First-principles data

- BeZn4Se4Te (space group Imm2): PBEsol mean electron effective mass 0.12 m_e
- ZnSiN2 (space group R-3m, rhombohedral), uniaxially strained by +2.4% along [0001]: PBEsol mean electron effective mass 0.44 m_e
- CaMgAsH (space group P4/nmm): PBEsol mean electron effective mass 0.38 m_e
- Ca2BiCl (space group R-3m): r2SCAN mean electron effective mass 0.26 m_e
- BeCd2Zn5Te8 (space group R3m, rhombohedral): r2SCAN mean electron effective mass 0.12 m_e
- CaGa2Se4 (space group P-42m, tetragonal): HISS mean electron effective mass 0.21 m_e
- Sr3Bi2S4Te2 (space group R-3m, rhombohedral): HSE06+D3(BJ) mean electron effective mass 0.20 m_e
- Mo2SSeTe2 (space group R3m, rhombohedral): LDA mean electron effective mass 0.59 m_e
- Ba4AsBr4Cl (space group Immm, orthorhombic): PBEsol mean electron effective mass 0.47 m_e
- Li2TiF6 (space group Fm-3m): LDA (remark: doubtful) mean electron effective mass 5.06 m_e
- HgPb3Se3Te (space group R3m, rhombohedral): r2SCAN mean electron effective mass 0.20 m_e
- ordered Cd0.75Zn0.25Te (space group Pm, monoclinic): HISS mean electron effective mass 0.12 m_e
- ScIn2AuO6 (space group P-1, triclinic): PBEsol mean electron effective mass 1.06 m_e
- Na2PtS2 (space group Immm): PBEsol (remark: doubtful) mean electron effective mass 0.39 m_e
- In2Al2AsSb3 (space group Pmm2): r2SCAN (remark: doubtful) mean electron effective mass 0.07 m_e
- Sr2YAgSe4 (space group P2/m, monoclinic): PBEsol mean electron effective mass 0.41 m_e
- K3NbO4 (space group I4/mmm, tetragonal): TASK (remark: doubtful) mean electron effective mass 0.57 m_e
- Rb2NaRhI6 (space group P-3m1, trigonal): optB88-vdW (remark: doubtful) mean electron effective mass 0.74 m_e
- ScLuO3 (space group P-6m2, hexagonal): r2SCAN mean electron effective mass 0.47 m_e
- Mg2Cd2Sn2Se5S (space group Cm, monoclinic): r2SCAN (remark: doubtful) mean electron effective mass 0.25 m_e
- Ba2AuAs (space group R-3m, rhombohedral): PBEsol mean electron effective mass 0.23 m_e
- TlCu2NbS4 (space group Ama2, orthorhombic): r2SCAN (remark: doubtful) mean electron effective mass 0.98 m_e
- HfPt2O6 (space group P-31m, trigonal): TASK (remark: doubtful) mean electron effective mass 0.84 m_e
- K2MgZrS4 (space group P2/m, monoclinic): LDA mean electron effective mass 0.48 m_e
- Mg2Zn2STe2Se (space group Pm): PBEsol mean electron effective mass 0.15 m_e
- Hg4Zn4Se7S (space group P1, triclinic): HSE06 mean electron effective mass 0.08 m_e
- SrIrO6I (space group P312): r2SCAN mean electron effective mass 1.15 m_e
- NaH2SI (space group Pmma, orthorhombic): HSE06 mean electron effective mass 0.35 m_e
- CaThF6 (space group Fm-3m, cubic): HSE06 mean electron effective mass 0.66 m_e
- Ca3Ta2O8 (space group R-3m, rhombohedral): LDA mean electron effective mass 0.45 m_e
- PbZn3Te4 (space group R3m, rhombohedral): r2SCAN+rVV10 mean electron effective mass 0.48 m_e
- RbBa2SbO (space group P4/mmm, tetragonal): MGGAC mean electron effective mass 0.23 m_e